DFT-PBEsol run on MnPdO4, F incorporated on the O sublattice (next to 2 Mn and 1 Pd) in a sheet, 1 in 24 (remark: not the ground state) finished: net magnetic moment of the simulation cell (spin only) = 17 Bohr magnetons, largest on-site spin moment = 2.492 Bohr magnetons
DFT-PBEsol run on monoclinic Mg3Ag2Ga9 in C2/m, In incorporated on the Ag sublattice, 1 in 4 finished: ΔE_sub = 0.78 eV